Computed values

Task: estimate the r2SCAN result for Ba2Cu2NpS5 in C2/m.
Answer: distance to the next valence band of its spin 0.03 eV

Task: estimate the r2SCAN result for monoclinic BiGdO4 in P21/c.
Answer: distance to the next valence band of its spin 0.00 eV